Ca2NaOP (P4/mmm) by SOGGA → average electron effective mass 0.23 m0
ScAlN2 (P-4m2) by LDA → theoretical minimum direct energy gap 2.790 eV
AuBr6Cs (R-3) by r2SCAN (remark: doubtful) → hole effective mass m_h* harmonically averaged over directions 2.020 m0
LuOPZn (R-3m), ε_[1-100] = -2.4%, uniaxial by PBEsol (remark: without LO-TO splitting) → highest phonon wavenumber at q = 0 (without LO–TO splitting) 478 cm^-1